Calculated properties

CuAgMg2As2 (space group P-4m2), Ge_{As} center, site fraction 1/8 by AM05 (remark: doubtful: it includes the strain energy of another functional's geometry) → substitution energy E$_{sub}$ 0.57 eV
hexagonal HfSTe (space group P$\bar{6}$m2), point defect $\mathrm{Cl_{S}}$, sublattice concentration 1/8 by DFT (LDA) (remark: doubtful: it includes the strain energy of another functional's geometry) → substitution energy E$_{sub}$ -0.64 eV
Mg2Si (space group Fm-3m), Cu substituting for Mg, 1 in 32 by MACE-MPA-0 (machine-learned potential) → substitution energy E$_{sub}$ 0.58 eV
trigonal NbSi$_2$ (space group P3$_1$12), point defect $\mathrm{Zr_{Nb}}$, sublattice concentration 1/9 by DFT-r2SCAN → substitution energy E$_{sub}$ 0.14 eV
NiGa2O4 (space group R3m), Li substituting for Ni (4-fold site), 1 in 4 by DFT-PBE (remark: doubtful) → substitution energy E$_{sub}$ -2.90 eV
hexagonal MgAu$_2$Al (space group P6$_3$/mmc), point defect $\mathrm{Sn_{Al}}$, sublattice concentration 1/8 by DFT-r2SCAN → substitution energy E$_{sub}$ 1.01 eV
alpha-GaN, point defect $\mathrm{P_{N}}$, sublattice concentration 1/18 by DFT-PBEsol → substitution energy E$_{sub}$ 2.31 eV
hexagonal La$_2$TiMoN$_4$ (space group P$\bar{6}$m2), point defect $\mathrm{S_{N}}$ (next to 3 La, 1 N and 3 Ti), sublattice concentration 1/16 by DFT-PBEsol → substitution energy E$_{sub}$ 1.00 eV
rhombohedral CaPdBr$_6$ (space group R$\bar{3}$), point defect $\mathrm{Ag_{Pd}}$, sublattice concentration 1/4 by MACE-MPA-0 (machine-learned potential) → substitution energy E$_{sub}$ 1.11 eV
MgZnSi2N4 (space group P21), O substituting for N (site 2 of 4), 1 in 16 by MACE-MPA-0 (machine-learned potential) → substitution energy E$_{sub}$ -1.98 eV
K4PCl (space group R-3m), C substituting for P, 1 in 4 by DFT-r2SCAN → substitution energy E$_{sub}$ 5.83 eV
zinc-blende GaAs (space group F$\bar{4}$3m), point defect $\mathrm{Si_{Ga}}$, sublattice concentration 1/16 by WC (remark: doubtful) → substitution energy E$_{sub}$ 1.32 eV
monoclinic InGa$_2$Al$_3$As$_6$ (space group Pm), point defect $\mathrm{Pb_{Ga}}$ (site 1 of 2), sublattice concentration 1/4 by RPBE+D3 (remark: doubtful: it includes the strain energy of another functional's geometry) → substitution energy E$_{sub}$ 1.46 eV
tetragonal MoCSi (space group I4mm), point defect $\mathrm{Ga_{C}}$, sublattice concentration 1/9 by DFT-PBEsol → substitution energy E$_{sub}$ -1.25 eV
orthorhombic ordered Mg$_{0.25}$Zn$_{0.75}$O (space group Amm2), point defect $\mathrm{Ga_{Zn}}$ (site 1 of 2), sublattice concentration 1/12 by DFT-PBE → substitution energy E$_{sub}$ -0.24 eV
monoclinic LaLuF$_6$ (space group P2/m), point defect $\mathrm{Hf_{La}}$, sublattice concentration 1/4 by MACE-MPA-0 (machine-learned potential) → substitution energy E$_{sub}$ 1.39 eV